First-principles data

| Formula | Space group | Method | Mass density [g/cc] | Decomposition energy ΔE<sub>d</sub> (compound minus competing phases) [meV per atom] | Cohesive energy E<sub>c</sub> [eV atom⁻¹] | D(E<sub>F</sub>) [per eV per atom] |
|---|---|---|---|---|---|---|
| KHf4Nb8C8Se8 | P3m1 | r²SCAN | 6.86 | 88 | 6.46 | 0.28 |